| crystal | system | functional | remark | result |
|---|---|---|---|---|
| aqueous In-P scission with HF as the etching species (In(OH)₂(H₂O)-PH₂ cluster for InP) | 6 additional explicit water molecules, 1 M etchant, pathway in which the metal first binds the incoming group | r2SCAN-D4/SMD//B3LYP-D4 | this method missed its lab check; the change with temperature is unreliable; the metal has fewer neighbors than in many solids, so may react far more easily than its film; the metal may hold too few waters; ωB97M-V's barriers on metals are below measured ones | log10(k_Eyring/s⁻¹) per bond at 80 °C with 1 mol/L etchant 1.2 |
| vapor-phase conversion of Ir(CH₂CHCH₂)(CO)₂ into IrH(CH₂CHCH₂)I(CO)₂ via HI oxidative addition | - | transition-state theory with Eckart tunneling on CCSD(T)//ωB97X-D3(BJ) | the same calculation in ωB97M-V missed its lab check on rates; overstated, as the saddle lies below the reactants; may be far slower at low pressure; its basis overbinds saddles with such heavy atoms, so the barrier is probably too low | log₁₀ of the second-order rate constant (cm³ molecule⁻¹ s⁻¹) in the infinite-pressure limit at 100 °C -10.9; log₁₀ of the second-order rate constant (cm³ molecule⁻¹ s⁻¹) in the infinite-pressure limit at 200 °C -11.5; log₁₀ of the second-order rate constant (cm³ molecule⁻¹ s⁻¹) in the infinite-pressure limit at 300 °C -11.9; log₁₀ of the second-order rate constant (cm³ molecule⁻¹ s⁻¹) in the infinite-pressure limit at 400 °C -12.1 |
| CH₃CHCH* → CH₃CCH* + H* on θ-CuAl₂(101) (Al/Cu-terminated) | - | harmonic transition-state theory on optB88-vdW//rev-vdW-DF2 | the same calculation in rev-vdW-DF2 missed its lab check on barriers | log10 of the rate constant of the forward reaction in s⁻¹ at 200 °C 1.1; log10 of the rate constant of the forward reaction in s⁻¹ at 300 °C 3.1; log10 of the rate constant of the forward reaction in s⁻¹ at 400 °C 4.6; log10 of the reverse rate coefficient in s⁻¹ per surface site at 300 °C, for unit coverages of the reacting species 3.9 |
| gallium monoarsenide (GaAs) | Va_As–Hᵢ center, m = 0 μB (q = 0) and 1 μB (q = -1), metastable geometry for q = 0 and -1 | r2SCAN + one-dimensional multiphonon theory with HSE06 coupling | one charge is never the lowest (negative U); the carrier changes its orbital on the way; such values missed their lab check badly, and real capture can be far faster | electron capture cross-section σ_n at 300 K via direct multiphonon emission, defect charge q = 0 before capture 5.8e-17 cm² |